Compound; Case; Functional; Remark; Result
hydroxylated α-cristobalite SiO2(101) (single silanols, 4.9 OH/nm²); "C atom (in C7H9Mn; bonded to 2 H and 2 C) of the adsorbed product of the step O-H* + Mn(EtCp)2 → O-Mn(EtCp)* + EtCpH, adsorbed at an areal density of 0.61/nm²"; r²SCAN on r²SCAN+rVV10 geometries; the product may have lower forms; "Bader charge on C in the ground state 0.08 e; Bader atomic charge q(C) in the core-hole final state, hole charge counted -1.06 e; adsorbate's uptake of Bader electrons in response to core ionisation (overstates the charge transfer) 0.07"
clean β-Si3N4(0001) slab; "C atom (in CHO; bonded to H and O, and to N of the surface) of reacted HCOOH (split into OH (on Si) and CHO (on N and Si)), adsorbed at an areal density of 0.67/nm²"; r²SCAN on r²SCAN+rVV10 geometries; "the surface is metastable, as it has a lower form; other products may be lower; less sure, as electrons probably drifted into a level that the hole pulls down"; "Bader atomic charge q(C) in the core-hole final state, hole charge counted 0.14 e; adsorbate's uptake of Bader electrons in response to core ionisation (overstates the charge transfer) 1.38"
bare m-HfO2(001) surface; "C atom (bonded to H and 2 C, and to Hf of the surface; one of 2 alike) of intact adsorbed Ru(EtCp)2, adsorbed at an areal density of 0.95/nm²"; r²SCAN on r²SCAN+rVV10 geometries; "the surface is metastable, as it has a lower form; partly dissociated, with a bond stretched by over 18%; a bond of the surface opens"; "Bader charge on C in the ground state -0.19 e; Bader atomic charge q(C) in the core-hole final state, hole charge counted -1.26 e; adsorbate's uptake of Bader electrons in response to core ionisation (overstates the charge transfer) 0.20; spread of initial-state C 1s binding-energy shifts over like sites (maximum minus minimum) 0.12 eV"
hydroxylated bixbyite Y2O3(111) substrate with 3.1 × 10¹⁴ bridging OH groups/cm²; "C atom (in C5HF6O2; bonded to 3 F and C; one of 2 alike) of reacted hexafluoroacetylacetone (enol) (split into C5HF6O2 (on Y) and H (on O)), adsorbed at an areal density of 0.52/nm²"; r²SCAN on r²SCAN+rVV10 geometries; "other products may be lower; less sure, as electrons probably drifted into a level that the hole pulls down"; "Bader atomic charge q(C) in the core-hole final state, hole charge counted 0.90 e; adsorbate's uptake of Bader electrons in response to core ionisation (overstates the charge transfer) 0.12"
Si(100)-(2×1), with one OH and one H on each dimer, and every OH on the same side of the row; "C atom (in C12H31MoN4; bonded to 3 H and N; C-N 1.47 Å; one of 2 alike) of reacted Mo(NtBu)2(NMe2)2 (turned into C12H31MoN4 (with H from the slab, on O)), coverage 0.42 per nm²"; r²SCAN on r²SCAN+rVV10 geometries; "the surface is metastable, as it has a lower form; other products may be lower"; "Bader charge on C in the ground state 0.31 e; Bader atomic charge q(C) in the core-hole final state, hole charge counted -0.81 e; adsorbate's uptake of Bader electrons in response to core ionisation (overstates the charge transfer) 0.10; spread of initial-state C 1s binding-energy shifts over like sites (maximum minus minimum) 0.23 eV"
clean (100) surface of copper; "C atom (in C2H6Al; bonded to 3 H and Al) of the adsorbed product of the step AlMe3 → AlMe2* + Me*, adsorbed at an areal density of 0.99/nm²"; r²SCAN on r²SCAN+rVV10 geometries; the product may have lower forms; "Bader charge on C in the ground state -0.70 e; Bader atomic charge q(C) in the core-hole final state, hole charge counted -1.32 e; adsorbate's uptake of Bader electrons in response to core ionisation (overstates the charge transfer) 0.63"
clean (0001) surface of ruthenium; C atom (bonded to 3 H and C, and to Ru of the surface) of intact adsorbed Hf(MeCp)2Me(OMe), adsorbed at an areal density of 0.63/nm²; r²SCAN on r²SCAN+rVV10 geometries; "partly dissociated, with a bond stretched by over 18%; at best metastable, as a reacted form is lower"; "Bader charge on C in the ground state -0.10 e; Bader atomic charge q(C) in the core-hole final state, hole charge counted -1.17 e; adsorbate's uptake of Bader electrons in response to core ionisation (overstates the charge transfer) 0.56"
clean (110) surface of molybdenum; "C atom (bonded to 3 H and C; one of 8 alike) of intact adsorbed Ta(NtBu)(NEt2)3, adsorbed at an areal density of 0.65/nm²"; r²SCAN on r²SCAN+rVV10 geometries; -; "Bader charge on C in the ground state 0.06 e; spread of initial-state C 1s binding-energy shifts over like sites (maximum minus minimum) 0.60 eV"